DFT results

| Crystal | Symmetry | Case | Functional | Result |
|---|---|---|---|---|
| MnNi4Ga3 | R-3m | (11-20) surface | r2SCAN | surface energy per unit area 1.4 J m-2 |
| GeVO4 | I41md | (100) surface | r2SCAN+U | adsorption energy E_ads of CO on a surface metal or metalloid cation -0.57 eV |
| cubic ordered W0.75Mo0.25 | Fm-3m | isolated Ta impurity | r2SCAN | dilute heat of solution of Ta -0.60 eV; enthalpy of solution of Ta at saturation 0.01 eV; volume change per Ta solute atom 1.6 Å³; Ta–vacancy binding energy -0.02 eV |
| hexagonal ScNi6Ge4(20-21) slab | P-6m2 | spin-restricted | r2SCAN | surface energy per unit area 1.5 J m-2 |